Simulation summary

Ge2O7ScY (C2), Sc_Ge[0] center, supercell size: 33 atoms | DFT-HSE06 | mean outward shift of the defect site's first shell of neighbours 0.192 Å | largest shift of a host atom 0.772 Å
Hg2SSe (I-42d), V_S[0] center, supercell size: 32 atoms | DFT-r2SCAN | mean outward shift of the defect site's first shell of neighbours -0.581 Å | largest shift of a host atom 0.582 Å